Calculated properties

At the rev-vdW-DF2//r²SCAN+rVV10 level, the reaction O-H* + SiH2Cl2 → O-SiH2Cl* + HCl (first ligand exchange) on Ge(100)-(2×1) with one OH and one H per dimer, all OH on the same side of the dimer row (surface cell area 1.28 nm²) (remark: r2SCAN+rVV10 missed its lab check on barriers) shows an Ea from the adsorbed state of 0.24 eV, an apparent barrier referenced to separated reactants of -0.27 eV, an Ea,rev (from adsorbed products) of 0.46 eV and an energetic span δE, max(Ej − Ei) with state j after state i, desorption included of 0.42 eV. At the r²SCAN molecular dynamics level, one impact of a neutral 25 eV Ar atom on bare monoclinic HfO2(-111) (incident at 55° from the normal, on a line that passes 1.80 Å from Hf 1.2 Å below the top and 1.58 Å from O 0.4 Å below the top, slab at 0 K, depths below the host's highest atom, negative above it) (remark: one trajectory, not a mean) shows a projectile nearest-neighbour distance after 1.2 fs of 3.40 Å, a projectile nearest-neighbour distance after 7.1 fs of 3.16 Å, a projectile nearest-neighbour distance after 13 fs of 3.06 Å, a projectile nearest-neighbour distance after 18.9 fs of 3.08 Å, a projectile nearest-neighbour distance after 24.8 fs of 2.65 Å and a projectile nearest-neighbour distance after 30.8 fs of 2.27 Å. At the r²SCAN+rVV10 level, the reaction N-TiCl3* + NH → N-TiCl2(NH)* + Cl (ligand's substitution by a radical; following N-H* + TiCl4 → N-TiCl3* + HCl; the grafted Ti is bonded to one N and two NH of the surface) on TiN(111), with a full layer of NH in the places of the next N (surface cell area 0.93 nm²) shows a change in zero-point energy from the separated reactants to the separated products of 0.12 eV. According to GGA-PBEsol, a single Cr adatom on F-terminated Si(111) (one F per surface Si atom) (remark: the same calculation in r2SCAN+rVV10 missed its lab check on metal adatoms; an idealized termination) has an adsorption energy relative to the free atom (negative = bound) of -1.576 eV. According to GGA-PBEsol, the band of the symmetric C-H stretch of CH3 bonded to N (6 modes per cell) at the reacting site after the step Mg-O-H* + Hf(NMe2)4 → Mg-O-Hf(NMe2)3* + HNMe2 (earlier: MgCp2 binds at O-H and loses Cp as CpH, then H2O replaces the grafted group's Cp with OH, releasing CpH) on (101)-oriented alpha-cristobalite SiO2 with 4.9 Q3 Si-OH surface sites per nm² (1.6 nm² supercell) (remark: not checked against measurements; the product may have lower forms; rough, from few k-points) has a per-cell infrared absorption intensity summed over x and y in the surface plane of 440 km/mol. At the rev-vdW-DF2 level, the elementary step Ti(CH3)Cl3(ads) + SiI3(ads) → Ti(CH3)Cl2(ads) + SiClI3(ads) on Si-terminated C49 TiSi2(021) (a < c < b axis setting) (remark: this method missed its lab check; an adsorbed state has a lower form, perhaps behind a barrier; the surface itself rearranges; an adsorbate has partly split; DFT didn't follow the whole path) shows an ETS − EIS, with the reactants adsorbed separately as the initial state of 0.69 eV. At the optB88-vdW//rev-vdW-DF2 level, CH3N(CH)CH2 adsorbed on Pt(111) (remark: the same calculation in rev-vdW-DF2 missed its lab check) shows a formation energy (gas-phase references: CH4, NH3, H2) of 2.19 eV. According to r²SCAN+rVV10, SiMe3F adsorbed on bare monoclinic ZrO2(-111) (coverage 0.75 × 10¹⁴ cm⁻², molecular state) (remark: not checked against measurements; at best metastable, as a reacted form is lower in r2SCAN+rVV10) has an adsorption energy (negative if bound) of -1.05 eV. At the rev-vdW-DF2 level, the band of the torsion of OH bonded to Zn (one mode per cell) at the reacting site after the step O-H* + HfCl4 → O-HfCl3* + HCl on OH-terminated wurtzite ZnO(0001) (5.6 bridging OH nm⁻²) (1.1 nm² supercell) (remark: such values missed their lab check in r2SCAN+rVV10; the slab has an unscreened polarization field; the product may have lower forms; less sure, as it couples to atoms that were held) shows a harmonic vibrational frequency of 333 cm⁻¹. At the RPBE-D3(0) on r²SCAN+rVV10 geometries level, one S atom on free-standing monolayer 1H-WS2 with two S vacancies, one in each face and as close as they can be (remark: r2SCAN+rVV10 missed the one such barrier measured; bonds of the sheet break open; only between two bound sites, not for getting free; assumes that the spin changes freely; leaving the opening costs more; changing places with one of the sheet's atoms may be far easier; partly strain, at r2SCAN+rVV10's lattice constant) shows a through-sheet diffusion barrier measured from the landing position of 3.43 eV. At the r²SCAN+rVV10 level, GaN(10-10) with one NH2 on each top Ga and one H on each top N, after adsorption of 2.0 HF per nm² (surface unit cell of 0.99 nm²) (remark: from a provisional projection) shows a H-N ICOHP (avg.), added H attached to 1 N of -8.77 eV and a mean ICOBI per H–N bond, added H with 1 N neighbors of 0.90. At the RPBE//rev-vdW-DF2 level, CCCHC(O)CO(a) → CCCHC(C)O(a) + O(a) on the Rh(100) facet (remark: not checked against measurements) shows a reaction energy relative to isolated adsorbed species, without coadsorbate interactions of 0.22 eV.